## Cu at the (11-21)[1-100] symmetric tilt grain boundary in hcp Ru, 1.19 solute atoms per nm²
r2SCAN results
remark: this method missed its lab check
ΔE_seg of the lowest-energy segregation site vs. the most stable bulk Ru site (negative = favourable): -0.54 eV